amorphous HfO₂ with adsorbed O-MoH(C₅H₅)₂* (OH density 6.7 per nm²) from the reaction of molybdenocene dihydride with O-H* that releases H₂, reaction MoH(C5H5)2* + H2 → MoH2(C5H5)2* + H* (with that H on an atom that held the fragment), surface cell area 1.19 nm² by rev-vdW-DF2//r2SCAN+rVV10 (remark: not checked against measurements; a product has no bond to the surface, and might desorb; one patch of a glass that a learned potential made; other bonds change too) => reaction energy (from the separated reactants to the adsorbed products) -0.93 eV